According to r²SCAN, a neutral missing N atom in tetragonal ZrNbN (P4/nmm) (N-rich) has a formation energy E_f of 3.7 eV.
According to r²SCAN, a neutral missing O atom in monoclinic K4Na2Si6O15 (C2/c) (O-rich) has a formation energy E_f of 5.4 eV.
At the r2SCAN+rVV10 level, a neutral missing Se atom in orthorhombic BaEr2Se4 (Pnma) (Se-rich) shows a formation energy E_f of 4.7 eV.
According to r²SCAN, a neutral missing Sc atom in tetragonal Sc2IrO6 (P4_2/mnm) (Sc-rich) has a formation energy E_f of 12.2 eV.
According to r²SCAN, a neutral missing N atom in monoclinic Ba3Ge2N2 (P2_1/m) (N-rich) has a formation energy E_f of 1.2 eV.
At the r2SCAN+rVV10 level, a neutral missing Cd atom in tetragonal HgCd4Te5 (I-4) (Cd-rich) shows a formation energy E_f of 2.6 eV.
At the r²SCAN level, a neutral missing N atom in hexagonal Hf5Al3N (P6_3/mcm) (N-rich) shows a formation energy E_f of 3.6 eV.
According to r²SCAN, a neutral missing O atom in scheelite-type lutetium vanadate (O-rich) has a formation energy E_f of 4.8 eV.
According to r2SCAN+U, a neutral missing O atom in alpha-manganese(II) orthosilicate (O-rich) has a formation energy E_f of 5.8 eV.
According to r²SCAN, a neutral missing Pd atom in hexagonal ScPdZn (P-62m) (Pd-rich) has a formation energy E_f of 1.8 eV.
According to r2SCAN+rVV10, a neutral missing Te atom in rhombohedral BiScTe3 (R3m) (Te-rich) has a formation energy E_f of 1.8 eV.
According to r2SCAN+rVV10, a neutral missing Cu atom in tetragonal Cu2InGaTe4 (I-4) (Cu-rich) has a formation energy E_f of 0.1 eV.
According to r2SCAN+rVV10, a neutral missing Te atom in tetragonal TbSbTe (P4/nmm) (Te-rich) has a formation energy E_f of 2.3 eV.
According to r²SCAN, a neutral missing O atom in cubic La4Ir6O19 (I23) (O-rich) has a formation energy E_f of 2.8 eV.
According to r²SCAN, a neutral missing Sc atom in tetragonal ScPt2Cu (P4/mmm) (Sc-rich) has a formation energy E_f of 3.6 eV.
At the r²SCAN level, a neutral missing N atom in tetragonal LiHf3N4 (I4/mmm) (N-rich) shows a formation energy E_f of 4.0 eV.